Q: What does r2SCAN+rVV10 give for a surface Mo atom (bonded to 10 Mo, and to C and O of the adsorbate; 0.1 Å above the adsorbate-free surface's top heavy atom; one of 2 alike) beside intact adsorbed CO on pristine Mo(110) (coverage 0.89 per nm²)?
A: The smallest bond length d(Mo–Mo) is 2.66 Å, the max. Mo-Mo bond distance is 3.16 Å, the Mo–C bond length to the adsorbate is 2.28 Å and the Mo–O bond length to the adsorbate is 2.29 Å.